First-principles data

At the PBEsol on HSE06 geometries level, Ni_Al in wurtzite AlN (P6_3mc) (q = -2, S = 1/2, approximate Cs symmetry) shows a net unpaired spin on all aluminum atoms combined of 0.00 electrons, a net unpaired spin on all nitrogen atoms combined of 0.12 electrons and a net unpaired spin on all nickel atoms combined of 0.88 electrons.

According to r2SCAN with half a core hole, an O atom (neighbours Ga at 1.89 Å (which has 3 O), Zn at 1.93 Å (4 O), In at 2.11 Å (5 O); 3.18 Å from the defect) at an O vacancy (charge 0; the missing O was bonded to 2 In, 1 Ga and 1 Zn; nearest metals Zn at 1.7 Å, Ga at 1.7 Å, In at 2.6 Å, In at 3.0 Å and In at 3.7 Å) in amorphous In-Ga-Zn-O (In:Ga:Zn = 3:2:1) (spectral broadening 1 eV, measured ZnO peak used as the energy calibration standard) (remark: not checked against measurements; a learned potential made the glass) has an O K-edge absorption intensity at the top of peak 1 of 4 (as a cross section) of 0.78 Mb, an oxygen K-edge photoabsorption cross section at peak 2 of 4 of 0.72 Mb, a σ_peak (O K-edge XAS, peak 3 of 4) of 0.87 Mb and a peak absorption cross section σ_peak at the oxygen K edge (4th peak out of 4) of 0.52 Mb.

According to LAK on r2SCAN geometries, a Ga atom (bonded to 4 O; 3.60 Å from the defect) at an O vacancy holding one H (charge -1; as H on metal; the missing O was bonded to 2 Ga and 1 Zn; nearest metals Ga at 1.6 Å, Zn at 1.7 Å, Ga at 1.9 Å, Ga at 2.9 Å and Zn at 3.4 Å) in amorphous In-Ga-Zn oxide (In:Ga:Zn = 1:3:2) (remark: such values missed their lab check; a learned potential made the glass; it may ionize in a larger cell; metals trap two of the electrons, and in HSE06 such forms are almost never as stable as charge +1) has a C_Q (e²qQ/h) of ⁷¹Ga of 18.9 MHz.

According to PBEsol on HSE06 geometries, Ti_Hf in ferroelectric orthorhombic HfO2 (charge +2, spin 1, about C1 symmetry, nucleus: Hf with 7 O at 2.09 to 2.21 Å, 2.17 Å from the atom with the most spin) (remark: hardly checked against measurements for such a metal; a lower, rearranged state exists; the electron may be partly the host's own; the isotropic part lacks core polarization) has an isotropic component of the ¹⁷⁷Hf hyperfine tensor of -7.33 MHz and an axial part (A∥ − A_iso)/2 of the ¹⁷⁷Hf hyperfine tensor of -0.28 MHz.

At the HSE06 ΔSCF on r2SCAN geometries level, an In atom (neighbours O at 2.12, 2.16, 2.16 and 2.20 Å; H at 1.82 Å; nearest metal In at 3.24 Å; 1.82 Å from the defect) at an O vacancy holding two H (charge 0; as two H on metals; the missing O was bonded to 4 In; nearest metals In at 1.7 Å, In at 2.4 Å, In at 2.4 Å, In at 2.8 Å and Zn at 3.7 Å) in amorphous ternary oxide containing indium and zinc in a mole ratio of 2 to 1 (remark: not checked against measurements; a learned potential made the glass; includes a lasting rearrangement of the glass) shows a ΔBE(In 3d) relative to the In mean in the defect-free film of 0.09 eV.

According to CCSD(T) with measured sublimation enthalpies and rev-vdW-DF2's formation energy of the solid, the growth of solid Ti5Si3 from vapor-phase reactants (5 Ti(C6H6)2 + 3 Si2H6 → Ti5Si3 + 10 C6H6↑ + 3 H2↑ + 3 SiH4↑) has a reaction enthalpy ΔH at T = 298 K of -6.50 eV.

At the HSE06 level, Ga on Al's site next to Mg on Al's site in θ-Al2O3 (C2/m) (charge 0, spin 1/2, on the Al site with 4 O at a mean 1.77 Å and the Al site with 6 O at a mean 1.93 Å, about C1 symmetry, nucleus: O with 2 Al at 1.82 to 1.97 Å and 1 Mg at 2.13 Å, with the most spin) (remark: HSE06, which gave the structure, may spread the hole too far) shows a smallest-magnitude principal value of the ¹⁷O hyperfine tensor of 70.6 MHz, a ¹⁷O principal hyperfine coupling constant (middle by magnitude) of 71.3 MHz, a largest-magnitude principal value of the ¹⁷O hyperfine tensor of -291 MHz and a core contribution to the ¹⁷O Fermi contact term of 101 MHz.

At the r²SCAN level, an O atom (bonded to 2 In, 1 Ga and 1 Zn; 3.88 Å from the defect) at interstitial H (charge -1; as H on metal; nearest metals In at 1.8 Å, Ga at 2.3 Å, In at 2.9 Å, In at 2.9 Å and In at 3.7 Å) in amorphous In-Ga-Zn-O (In:Ga:Zn = 10:1:1) (remark: not checked against measurements; a learned potential made the glass; usually not the lowest form at this charge; without the cell's charged background, about 0.2 eV higher per unit of positive charge; with the core hole its sign may differ) shows an initial-state O 1s core-level shift (CLS) from the mean O binding energy in the defect-free film of -0.30 eV and an initial-state O 1s core-level binding energy shift relative to the same atom in the defect-free structure of -0.03 eV.

According to r2SCAN on r2SCAN+rVV10 geometries, a t-ZrO2 (101) slab in vacuum (P42/nmc, 6 cation layers) (indexed on a 3.6 × 3.6 × 5.2 Å cell, with 2 H2O taken up on each face, doped with 1 La for Zr and 1 interstitial H per 45 Å² cell, dopants in the middle layers) (remark: not checked against measurements; sensitive to the arrangement of H) has an absolute change in vacuum-level offset upon doping of 0.60 eV.

According to r2SCAN+rVV10//rev-vdW-DF2, CH3CH2I* → CH3CHI* + H* on Ir(111) precovered with 4.8 I/nm² (1.03 nm² of surface per periodic cell) (remark: the same calculation in rev-vdW-DF2 missed its lab check on clean surfaces' barriers; an adsorbed state may be short-lived) has an E_a,rev (from separately adsorbed products) of 0.84 eV.

At the r2SCAN+rVV10//rev-vdW-DF2 level, the surface dissociation step Hf(NH2)Br3* + * → Hf(NH2)Br2* + Br* on Hf/N-terminated HfN(100) (remark: the same calculation in rev-vdW-DF2 missed its lab check) shows an activation barrier relative to the adsorbed reactant of 0.87 eV.

At the binary-encounter-Bethe (BEB) theory on G0W0 levels//ωB97X-D3(BJ) level, gaseous BCl(OtBu) (name: (tert-butoxo)chloroboron) (remark: not checked against measurements) shows a Maxwellian electron-impact ionization rate coefficient at T_e = 2 eV of 3.8e-16 m³/s, a Maxwellian electron-impact ionization rate coefficient at T_e = 3 eV of 3.1e-15 m³/s, a Maxwellian electron-impact ionization rate coefficient at T_e = 5 eV of 2.1e-14 m³/s and a Maxwellian electron-impact ionization rate coefficient at T_e = 10 eV of 1.2e-13 m³/s.

At the LAK on r2SCAN geometries level, a Ga atom (neighbours O at 1.84, 1.84, 1.88 and 1.90 Å; nearest metal In at 3.08 Å; 6.63 Å from the defect) at an O vacancy holding one H (charge 0; as H on metal; the missing O was bonded to 2 Ga and 1 Zn; nearest metals Ga at 1.5 Å, Zn at 2.0 Å, In at 3.0 Å, Zn at 3.2 Å and Zn at 3.3 Å) in amorphous In-Ga-Zn oxide (In:Ga:Zn = 1:1:2) (remark: a learned potential made the glass; this form is never the stable one in HSE06) shows a s-like net spin within the atom's PAW radius of 0.007 electrons, a spin-up minus spin-down p occupancy of the atom's PAW sphere of 0.006 electrons and a net spin of d character in the atom's projector augmented-wave sphere of 0.001 electrons.

According to RPBE ΔSCF on r2SCAN+rVV10 geometries, a surface W atom (bonded to H and 10 W, and to C and Ga of the adsorbate; 0.1 Å above the adsorbate-free surface's top heavy atom; one of 3 alike) beside intact adsorbed GaEt3 on adsorbate-free W(110) (surface coverage 0.88 nm⁻²) (remark: its lab check passed, but had no case like this; at best metastable, as a reacted form is lower) has a binding energy of the W 4f7/2 photoemission line (zero at the Fermi level, calibrated using one measured line) of 31.31 eV and an E_B(W 4f7/2) − E_B(substrate W 4f7/2) of -0.08 eV.

At the PBE0-D3(BJ)//ωB97X-D3(BJ) level, the gas-phase formation of SiBr3SCH3 and HBr from SiBr4 and CH3SH by protonolysis (remark: the same calculation in ωB97M-V missed its lab check on activation energies; part of the path wasn't followed, so the barrier may be higher) shows a ΔH‡(298 K) relative to separated reactants on the singlet surface of 89.2 kJ/mol.

At the rev-vdW-DF2 level, ZrCl4 adsorbed at the bare (110) facet of RuO2 (molecular adsorption, coverage 0.85 nm⁻²) (remark: the same calculation in r2SCAN+rVV10 missed its lab check; partly dissociated, with a bond stretched by over 18%) shows a binding energy to the surface (negative if bound) of -3.17 eV.